DFT results

Compound; Symmetry; Theory; Efficiency of one zone of a flat lens at a wavelength of 633 nm [%]
monoclinic TiMoP3O12; Cc; Meep, on r2SCAN with the gap of HSE06; 32.6